DFT results

Crystal, Space group, Theory, Result
CsTlSb2O4, C2, r2SCAN+rVV10, V/N 22.3 A^3/atom
Li2SrSiO4, P3121, DD-r2SCANH with spin-orbit coupling, DD-r2SCANH minimum direct gap minus fundamental gap 0.21 eV
ordered PbI₁.₅Br₀.₅, No. 31, r2SCAN+rVV10, density ρ 6.70 g/cc; energy relative to the most stable decomposition products 31 meV per atom; cohesive energy per atom 2.79 eV atom⁻¹
HgNbO₃, No. 147, "r2SCAN+rVV10, averaged at 300 K", direction-averaged hole mass 1.02 m_e
Tl2HgI4, I-42m, "at 0 K, r2SCAN", largest linear electro-optic coefficient at constant strain 13.89 pm/V; largest n³r at constant strain 173.1 pm/V; largest clamped electro-optic figure of merit n³r/ε with ε along the field 5.94 pm/V
Cs₂MgSe₂, No. 72, r²SCAN, density ρ 3.96 g/cc; energy relative to the most stable decomposition products -36 meV per atom; cohesive energy per atom 3.12 eV atom⁻¹
ZrRu₂Si₂, No. 139, GGA-PBE, calculated bandgap energy 0.00 eV
cubic rubidium hexafluorotitanate(IV), No. 225, r2SCAN+rVV10, orientation-averaged dn/dp 17.72 10⁻³ per GPa; maximum stress-optic coefficient 0.51 per TPa; max. AOFM for longitudinal acoustic waves 6.54 10⁻¹⁵ s³/kg; maximum Brillouin figure of merit n⁷p²/(ρv) 86.0 10⁻⁹ m² s/kg
portlandite (calcium dihydroxide), -, an optimally tuned hybrid (PBE-based), calculated difference between the minimum direct gap and the fundamental gap with the optimally tuned hybrid functional 0.00 eV; short-range HFX fraction αSR (tuned) 37.6 %; spread of the Wannier function used for tuning 1.11 Å²
Ca₂P₂Se₆, No. 14, r2SCAN+rVV10, orientation-averaged dn/dp 39.34 10⁻³ per GPa; maximum stress-optic coefficient 20.62 per TPa; max. AOFM for longitudinal acoustic waves 58.1 10⁻¹⁵ s³/kg; maximum Brillouin figure of merit n⁷p²/(ρv) 1922.2 10⁻⁹ m² s/kg
KPbF3, R3c, "r2SCAN, static, by perturbation theory", static powder SHG coefficient 1.42 pm/V; directional maximum of static d_SHG for like polarizations 2.74 pm/V
RhIrTe2, P-3m1, r2SCAN+rVV10, V/N 19.9 A^3/atom